Computed values

PuMgAsN (R-3m) | r²SCAN | V/N 18.8 Å³/atom